Computed values

Ba2HfReN5 (Imma); r2SCAN; density 7.87 g/cm^3; ΔE vs. competing phases 111 meV per atom; atomisation energy per atom 5.66 eV atom⁻¹; DOS at the Fermi level 0.12 per eV per atom
Hf2S5 (Pbcn); r²SCAN+rVV10; density 7.02 g/cm^3; ΔE vs. competing phases 218 meV per atom; atomisation energy per atom 5.46 eV atom⁻¹
HfTiSbSe6 (P-1); r²SCAN+rVV10; density 5.92 g/cm^3; ΔE vs. competing phases 63 meV per atom; atomisation energy per atom 4.37 eV atom⁻¹
NbCo (R-3m); r2SCAN; density 8.91 g/cm^3; atomisation energy per atom 5.65 eV atom⁻¹; DOS at the Fermi level 0.783 per eV per atom